Calculated properties

We ran r²SCAN ΔSCF on r²SCAN+rVV10 geometries on a surface Zn atom (bonded to 3 O, and to O of the adsorbate; 1.0 Å below the adsorbate-free surface's top heavy atom) beside the adsorbed product of the step O-Mg(C5H5)* + H2O → O-Mg(OH)* + CpH (earlier: MgCp2 binds at O-H and loses Cp as CpH) on amorphous InGaZnO4 with 6.9 OH per nm² (coverage 0.86 per nm²) (remark: its lab check passed, but had no case like this; one small patch, and a learned potential made the glass; the surface is metastable, as it has a lower form; the product may have lower forms) and found that its Zn 2p3/2 BE shift from the substrate signal is -0.10 eV, its Zn 2p3/2 BE shift from the substrate line (initial-state part only) is -0.56 eV and its Zn 2p3/2 final-state shift vs. the substrate line is 0.46 eV.

We ran r²SCAN ΔSCF on r²SCAN+rVV10 geometries on a Zn atom (bonded to 2 C, and to N of the surface) of intact adsorbed ZnMe2 on (0001) surface of β-Si3N4 with NH2 and NH coverages of 6.0 and 6.0 nm⁻² (areal coverage of 0.67 per square nanometer) (remark: not checked against measurements) and found that its core-level Zn 2p3/2 binding-energy shift (relative to Zn bonded to 2 C in gaseous ZnMe2) is -3.21 eV, its initial-state part of the Zn 2p3/2 shift (relative to Zn bonded to 2 C in gaseous ZnMe2) is -1.96 eV and its final-state (screening) part of the Zn 2p3/2 shift (relative to Zn bonded to 2 C in gaseous ZnMe2) is -1.25 eV.

We ran HSE06 ΔSCF on r²SCAN+rVV10 geometries on a surface Zn atom (bonded to 4 O; 1.3 Å below the adsorbate-free surface's top heavy atom; one of 2 alike) beside the adsorbed product of the step O-ZnEt* + O3 → O-Zn(OOOEt)* (earlier: ZnEt2 binds at O-H and loses Et as C2H6) on hydroxylated wurtzite ZnO(0001) (5.6 bridging OH/nm²) (areal coverage of 0.92 per square nanometer) (remark: its lab check passed, but had no case like this; the slab has an unscreened polarization field; the slab's own field lowers the top's lines by roughly 0.2 eV against the substrate's; the product may have lower forms) and found that its Zn 2p3/2 BE shift from the substrate signal is 0.48 eV.

When a Zn atom (in C2H5Zn; bonded to C, and to 2 O of the surface) of the adsorbed product of the step O-H* + ZnEt2 → O-ZnEt* + C2H6 on hydroxylated monoclinic HfO2(-111), with 2.3 terminal OH and 2.3 bridging OH per nm² (coverage 0.76 per nm²) is calculated with HSE06 ΔSCF on r²SCAN+rVV10 geometries (remark: not checked against measurements; the product may have lower forms), the core-level Zn 2p3/2 binding-energy shift (relative to Zn bonded to 2 C in gaseous ZnEt2) is -1.52 eV.

We ran r²SCAN ΔSCF on r²SCAN+rVV10 geometries on a Zn atom (in CH3Zn; bonded to C, and to 3 Rh of the surface) of reacted ZnMe2 (split into CH3Zn (on Rh) and CH3 (on Rh)) on clean Rh(111) surface (areal coverage of 1.01 per square nanometer) (remark: not checked against measurements; other products may be lower) and found that its core-level Zn 2p3/2 binding-energy shift (relative to Zn bonded to 2 C in gaseous ZnMe2, after adding the adsorbate-free surface's work function) is -2.80 eV, its initial-state part of the Zn 2p3/2 shift (relative to Zn bonded to 2 C in gaseous ZnMe2, after adding the adsorbate-free surface's work function) is 0.45 eV and its final-state (screening) part of the Zn 2p3/2 shift (relative to Zn bonded to 2 C in gaseous ZnMe2, after adding the adsorbate-free surface's work function) is -3.25 eV.

When a surface Zn atom (bonded to 4 S; 3.9 Å below the surface's top heavy atom; one of 3 alike) of zinc-blende ZnS(110), with one H2S for each top Zn, a third of them split into SH and H is calculated with PBEsol ΔSCF on r²SCAN+rVV10 geometries (remark: its lab check passed, but had no case like this; the surface is metastable, as it has a lower form), the Zn 2p3/2 BE shift from the substrate signal is -0.06 eV.

When a Zn atom (in C2H5Zn; bonded to C, and to Ge of the surface) of reacted ZnEt2 (split into C2H5Zn (on Ge) and C2H5 (on Si)) on Si0.5Ge0.5(100)-(2×1), with one H on each dimer atom (coverage 0.82 per nm²) is calculated with r²SCAN ΔSCF on r²SCAN+rVV10 geometries (remark: not checked against measurements; one random arrangement of the alloy; other products may be lower), the core-level Zn 2p3/2 binding-energy shift (relative to Zn bonded to 2 C in gaseous ZnEt2) is -1.20 eV, the initial-state part of the Zn 2p3/2 shift (relative to Zn bonded to 2 C in gaseous ZnEt2) is 0.78 eV and the final-state (screening) part of the Zn 2p3/2 shift (relative to Zn bonded to 2 C in gaseous ZnEt2) is -1.98 eV.

When a Zn atom (in Cl3HfOZn; bonded to O, and to O of the surface) of the adsorbed product of the step Zn-O-H* + HfCl4 → Zn-O-HfCl3* + HCl (earlier: ZnMe2 binds at O-H and loses Me as CH4, then H2O replaces the grafted group's Me with OH, releasing CH4) on (101) surface of α-cristobalite SiO2 with a single-silanol density of 4.9 nm⁻² (areal coverage of 0.61 per square nanometer) is calculated with HSE06 ΔSCF on r²SCAN+rVV10 geometries (remark: not checked against measurements; the product may have lower forms), the core-level Zn 2p3/2 binding-energy shift (relative to Zn bonded to 2 C in gaseous ZnMe2) is -0.34 eV.

We ran PBEsol ΔSCF on r²SCAN+rVV10 geometries on a Zn atom (bonded to 2 C, and to O of the surface) of intact adsorbed ZnEt2 on bare (100) face of MgO (areal coverage of 0.71 per square nanometer) (remark: not checked against measurements) and found that its core-level Zn 2p3/2 binding-energy shift (relative to Zn bonded to 2 C in gaseous ZnEt2) is -2.21 eV.

When a Zn atom (in ClZn; bonded to Cl, and to 3 Cu of the surface) of reacted ZnCl2 (split into ClZn (on Cu) and Cl (on Cu)) on clean Cu(111) surface (areal coverage of 1.14 per square nanometer) is calculated with RPBE ΔSCF on r²SCAN+rVV10 geometries (remark: not checked against measurements; other products may be lower), the work-function-corrected Zn 2p3/2 binding energy shift vs. Zn with 2 bonded Cl neighbours in ZnCl2 vapour (Φ of the adsorbate-free surface added) is -4.50 eV.

When a Zn atom (bonded to 2 C, and to 2 Si and Ni of the surface) of intact adsorbed ZnMe2 on bare, unpassivated NiSi(010) (space group No. 62, Pnma setting, b shortest) (areal coverage of 0.89 per square nanometer) is calculated with PBEsol ΔSCF on r²SCAN+rVV10 geometries (remark: not checked against measurements; the thin slab distorts; the surface is metastable, as it has a lower form; at best metastable, as a reacted form is lower), the core-level Zn 2p3/2 binding-energy shift (relative to Zn bonded to 2 C in gaseous ZnMe2, after adding the adsorbate-free surface's work function) is -2.75 eV.

We ran PBEsol ΔSCF on r²SCAN+rVV10 geometries on a Zn atom (in CH3Zn; bonded to C, and to Si of the surface) of reacted ZnMe2 (split into CH3Zn (on Si) and CH3 (on Si)) on Si(100)-(2×1), with one H on each dimer atom (coverage 0.85 per nm²) (remark: not checked against measurements; other products may be lower) and found that its core-level Zn 2p3/2 binding-energy shift (relative to Zn bonded to 2 C in gaseous ZnMe2) is -1.46 eV.